Calculated properties

Calculations on gaseous SbBr2 (name: antimony dibromide) with ωB97M-V//ωB97X-D3(BJ) yield a Sb 5p character of the orbital vacated on vertical ionization of 76 %, a Br 4p character of the orbital vacated on vertical ionization of 22 % and a r_rms (ionized orbital, vertical ionization) of 1.9 angstrom.
With transition-state theory on r2SCAN+rVV10, we obtain for the reaction [C2H5O]* + MoOCl4 → Cl* + [C2H5O]MoOCl3 at a full inhibitor layer of ethanol (bound by EtOH → C2H5O* + ½ H2; 6.7 per nm²), less one molecule per cell, on clean TiN(100) (1.78 nm² surface unit cell, gas-phase pressure of 10 Pa) (remark: not checked against measurements; no saddle was found; the products lie above the transition state; with estimated vibrations) a log10 of the reactive sticking coefficient at 400 °C of 0.0.
Calculations on O-site C (C_O) in low quartz (SiO2) (charge -1, spin 1/2, about C1 symmetry, nucleus: Si with 3 O at 1.64 to 1.65 Å and 1 C at 1.74 Å, 1.74 Å from the atom with the most spin) with PBEsol on HSE06 geometries (remark: the isotropic part lacks core polarization) yield an isotropic hyperfine constant a(²⁹Si) of 43.9 MHz and an anisotropic ²⁹Si hyperfine constant b (A∥ = a + 2b) of -3.73 MHz.
Calculations on Hf-site Y (Y_Hf) in orthorhombic HfO2 (Pca21) (net spin moment: 2 μB for charge +1, 1 μB for charge 0) with DFT-HSE06 (remark: the same atoms are lower as another defect; the host itself traps this carrier about as well) yield a (+/0) thermodynamic transition level above the valence band edge of 0.46 eV and a (+/0) thermodynamic transition level below the conduction band edge of 5.63 eV.